## Pb2HgS3 (Cmcm)
DFT (LDA) results
formation enthalpy: -0.5 eV atom⁻¹

## SnZn3Se3Te (R3m)
DFT (LDA) results
formation enthalpy: -0.4 eV atom⁻¹